Task: estimate the PET-OMat-S (machine-learned potential) result for the neutral point defect S_i in Pb2SnS2Te (P3m1, trigonal) (36-atom supercell, referenced to the pure elements).
Answer: E_f 0.69 eV

Task: estimate the r2SCAN result for a neutral Ba vacancy in BaNpP2O8 (C2/c) (48-atom cell, from the pure elements) (remark: doubtful: it includes the strain energy of another functional's geometry).
Answer: E_f 10.40 eV